Computed values

Compound & Space group & System & Method & Result \\
\hline
Sb2Se2Te & R-3m & at 1 GPa & LDA & calculated band-gap energy 0.3 eV \\
Cs2MoI3Br3 & P-3m1, #164 & under biaxial strain of +2% in the (0001) plane & r²SCAN & strain perpendicular to the (0001) plane -0.704 % \\
La2FeAlO6 & P4/mmm, #123 & - & LAK & total magnetic moment per atom 0.5 μB per atom \\
FeIr4Mg3 & P4/mmm, #123 & - & HSE & c13 129.6 GPa; c33 266.6 GPa; c44 116.8 GPa; maximum site-projected spin moment 3.703 μ_B; ν_VRH 0.274; isotropic aggregate VP 4.853 km s⁻¹ \\